InP:Ga (F-43m, N_Ga = 6.1×10²⁰ cm⁻³, 3.12% of In sites), periodic dopant array, charge state q = 0, cell fixed to the undoped r2SCAN+rVV10 lattice, no SOC
functional: LAK on r2SCAN geometries
remark: not checked against measurements
band velocity relative to the undoped band's (corrected for the array's band folding, conduction band, at the level that one electron per dopant would reach): 1
spectral weight kept by the unfolded band (conduction band, at the level that one electron per dopant would reach): 98 %
share of the band on Ga (conduction band, at the level that one electron per dopant would reach): 2.2 %
share of the band on the replaced atom before doping (conduction band, at the level that one electron per dopant would reach): 1.9 %

parallel bilayer of CdI2-type ZnCl2 on PtS2 sliding from AbC AbC to AbC BcA stacking, bottom-up stacking notation, uppercase anions, strained into a commensurate 1×1 cell
functional: DFT (LDA)
remark: not checked against measurements; the LDA lacks long-range dispersion
interlayer binding energy (in AbC BcA stacking): 8.40 meV/Å²

InGaZnO4 (P2/m), Al on Ga's site next to a vacancy of Ga, with its cations ordered, net spin 1 μB at charge -2 and 0 μB at charge -3, in a metastable form at charge -3
functional: HISS
remark: the carrier changes its orbital on the way; such barriers missed their lab check, and real ones can be far lower
classical capture barrier from the configuration-coordinate curves (electron capture at charge -2): 0.01 eV
Marcus capture barrier (electron capture at charge -2): 0.02 eV
Marcus capture barrier (hole capture at charge -3): 0.12 eV

β-N$_4$Si$_3$, $\mathrm{Ir_{i}}$, charge +1, spin 1, about S6 symmetry, nucleus: N with 3 Si at 1.76 Å and 1 Ir at 2.46 Å, 2.46 Å from the atom with the most spin, mean of 6 alike
functional: DFT-HSE06
isotropic ¹⁴N hyperfine coupling a: 9.28 MHz
axial ¹⁴N hyperfine coupling b (A∥ = a + 2b): 1.99 MHz
quadrupole coupling eQVzz/h of ¹⁴N: -1.14 MHz
field-gradient asymmetry η: 0.21
net spin on the atom (in its Voronoi cell): 0.070 electrons
net s spin on the atom (in its PAW sphere): 0.007 electrons

zinc blende CSi, $\mathrm{Cu_{Si}}$, 3C polytype, charge 0, spin 3/2, about Td symmetry, nucleus: Si with 4 C at 1.89 Å, 5.34 Å from the atom with the most spin, mean of 12 alike
functional: DFT-HSE06
remark: the isotropic part lacks core polarization
isotropic ²⁹Si hyperfine coupling a: 0.85 MHz
axial ²⁹Si hyperfine coupling b (A∥ = a + 2b): -0.12 MHz

gas-phase dissociative electron attachment e⁻ + ScEt2(OH) → ScEt2⁻ + OH
functional: ωB97M-V//ωB97X-D3(BJ)
remark: not checked against measurements
thermochemical threshold energy at 0 K: 4.93 eV

interstitial H near the interface of SiO2 on the polar faces of 4H-SiC (model 3), 3.1 Å into the amorphous SiO2 from interface 1, the Si face, (0001), of 4H-SiC against SiO2, bonded to 1 O at charge +1, bonded to 1 Si at charge -1
functional: DFT-r2SCAN
remark: one site in one model; its rebonding leaves an atom further out short of a bond; the defect moves or rebonds away from this site; its depth differs with its charge; the same calculation in HSE06 missed its lab check
effective correlation energy U (charge 0): -0.29 eV

o-HfO$_2$ (Pca2$_1$), $\mathrm{Al_{Hf}}$-$\mathrm{F_{O}}$ complex, charge -1, spin 1/2, on the O site with 3 Hf at a mean 2.10 Å, about C1 symmetry, nucleus: F with 1 Al at 1.94 Å and 2 Hf at 2.40 to 2.47 Å, part of the defect, 2.47 Å from the atom with the most spin
functional: r2SCAN on HSE06 geometries
remark: this charge is never the stable one; the electron may be partly the host's own; in a test radical the isotropic part was over 25% off the all-electron value
isotropic ¹⁹F hyperfine coupling a: 250 MHz
axial ¹⁹F hyperfine coupling b (A∥ = a + 2b): 30.3 MHz

amorphous oxide with a metal composition of In:Ga:Zn = 10:1:1, O atom (bonded to 3 In and 1 Zn; 3.17 Å from the defect) at an O vacancy (charge +2; the missing O was bonded to 2 In and 1 Zn; nearest metals Zn at 2.2 Å, In at 2.3 Å, In at 2.9 Å, Ga at 3.0 Å and In at 3.6 Å)
functional: DFT-r2SCAN
remark: not checked against measurements; a learned potential made the glass; without the cell's charged background, about 0.2 eV higher per unit of positive charge; with the core hole its sign may differ
initial-state O 1s binding-energy shift (relative to its element's mean in the defect-free film): 0.05 eV
initial-state O 1s binding-energy shift (relative to the same atom without the defect): 0.10 eV

gas-phase dissociative electron attachment e⁻ + Hf(SiCl3)(NMe2)3 → Hf(NMe2)3⁻ + SiCl3
functional: ωB97M-V//ωB97X-D3(BJ)
remark: not checked against measurements
thermochemical threshold energy at 0 K: 3.55 eV

amorphous GaZnO_x (Ga/Zn = 1/5), O atom (bonded to 4 Zn; 3.52 Å from the defect) at interstitial H (charge +1; as a hydroxyl; nearest metals Zn at 2.4 Å, Zn at 2.5 Å, Zn at 2.6 Å, Zn at 2.8 Å and Zn at 2.8 Å)
functional: HSE06 on r2SCAN geometries
remark: such values missed their lab check; a learned potential made the glass
quadrupole coupling C_Q of ¹⁷O: -0.61 MHz

zinc blende GaP, $\mathrm{Ag_{Ga}}$, net magnetization 2 μB (q = 0), 1 μB (q = -1)
functional: DD-r2SCAN
remark: the spin is unsure; such barriers missed their lab check, and real ones can be far lower
Marcus capture barrier (hole capture at charge -1): 0.34 eV

Au(111) with 3.4 F per nm² on its terrace, etch step *AuF + *F → AuF2(g) (the Au is an adatom, and takes F from the terrace), 1.16 nm² cell
functional: RPBE//r2SCAN+rVV10
remark: not checked against measurements; the open-shell product is less sure
reaction energy (to the separated products): 0.72 eV
desorption energy of the gaseous product: 1.29 eV

the reaction cyclo[C(CH3)N(CH3)SiN(CH3)]* → SiN(C(CH3)(NCH3))(CH3)* on Ni/Si-terminated NiSi(010) (axes b < a < c)
functional: RPBE//rev-vdW-DF2
activation barrier from the adsorbed reactant: 0.15 eV

monoclinic ZrO2 (P21/c), Sc on Zr's site next to Sc on Zr's site, charge -1, spin 1/2, about C1 symmetry, nucleus: Zr with 7 O at 2.05 to 2.24 Å, 2.24 Å from the atom with the most spin
functional: DFT-HSE06
remark: this charge is never the stable one
quadrupole coupling eQVzz/h of ⁹¹Zr: -32.7 MHz
field-gradient asymmetry η: 0.42
net spin on the atom (in its Voronoi cell): -0.013 electrons
net s spin on the atom (in its PAW sphere): -0.002 electrons
net p spin on the atom (in its PAW sphere): -0.001 electrons
net d spin on the atom (in its PAW sphere): -0.010 electrons

Ga$_2$O$_3$ in the amorphous phase, O atom (bonded to 3 Ga at 1.84 to 1.91 Å), no defects, quench #7
functional: HSE06 on r2SCAN geometries
remark: such values missed their lab check; a learned potential made the glass
quadrupole coupling C_Q of ¹⁷O: 5.45 MHz

otherwise H-covered Si(110), band of the antisymmetric Ge-H stretch of GeH3 bonded to Ge (2 modes per cell) at the reacting site after the step Ge2H6(g) → Ge2H5* + H* (at two bonded surface atoms (bare Si and bare Si)), 1.3 nm² cell
functional: r2SCAN+rVV10
remark: the product may have lower forms
harmonic wavenumber (intensity-weighted mean): 2151 cm-1
anharmonic wavenumber (Morse estimate): 2073 cm-1
harmonic wavenumber with D in place of H: 1533 cm-1

rupture of the Mo–O bond of MoO$_2$(OH)-OMoO$_2$OH (a molecular model of MoO$_3$) on attack by acetic acid in water, microsolvated by 3 extra waters, 1 mol/L etchant, metal binds the entering ligand first
functional: LC-ωPBE-D3(BJ)/SMD//B3LYP-D4
remark: this method missed its lab check; the change with temperature is unreliable; the metal has fewer neighbors than in many solids, so may react far more easily than its film; the metal may hold too few waters; ωB97M-V's barriers on metals are below measured ones; forms with a further bridge, which can be much lower, were left out
log10 of the Eyring rate per bond in s⁻¹ (80 °C, 1 mol/L of etchant): 6.4

amorphous oxide with a metal composition of In:Ga:Zn = 1:3:6, O atom (bonded to 2 Ga and 2 Zn at 1.87 to 2.13 Å), no defects, quench #6
functional: DFT-r2SCAN
remark: such values missed their lab check; a learned potential made the glass
quadrupole coupling C_Q of ¹⁷O: 4.50 MHz
field-gradient asymmetry η: 0.65

the reaction N2* → 2 N* on Al-terminated NiAl(100)
functional: harmonic transition-state theory on RPBE//rev-vdW-DF2
log10 of the forward rate constant in s⁻¹ (200 °C): 4.2
log10 of the forward rate constant in s⁻¹ (300 °C): 5.8
log10 of the forward rate constant in s⁻¹ (400 °C): 6.9
log10 of the backward rate constant in s⁻¹ (300 °C, per site at unit coverages): -11.7
log10 of the reaction probability per collision from the gas (300 °C): -9.9

alpha-quartz SiO2 (P3221), Ge on Si's site next to Mg on Si's site, charge -1, spin 1/2, about C1 symmetry, nucleus: Si with 4 O at 1.61 to 1.63 Å, 3.76 Å from the atom with the most spin
functional: DD-PBE0 on HSE06 geometries
remark: HSE06, which gave the structure, may spread the hole too far
net spin on the atom (in its Voronoi cell): 0.000 electrons

clean aluminum (111) surface, ordered monolayer of the phosphonic acid C11H25O3P (R-PO(OH)2 → RPO3H* + ½ H2, R = undecyl), 4.15 molecules/nm², 2 per cell
functional: r2SCAN+rVV10 on rev-vdW-DF2 geometries
remark: not checked against measurements
work function of the uncoated surface: 4.15 eV

ZB AsGa, $\mathrm{Mg_{Ga}}$-$\mathrm{H_{i}}$ complex, charge -1, spin 1/2, about Cs symmetry, nucleus: Ga with 4 As at 2.46 to 2.57 Å, 4.21 Å from the atom with the most spin
functional: r2SCAN on HSE06 geometries
remark: this charge is never the stable one; not fully relaxed
net spin on the atom (in its Voronoi cell): 0.199 electrons

zinc blende AlAs (F$\bar{4}$3m), $\mathrm{Al_{As}}$, net magnetization 0 μB (q = +4), 1 μB (q = +3)
functional: HISS
remark: one charge is never the lowest (negative U); this method missed its lab check
transition level above valence band (+4/+3): 0.34 eV
transition level below conduction band (+4/+3): 2.03 eV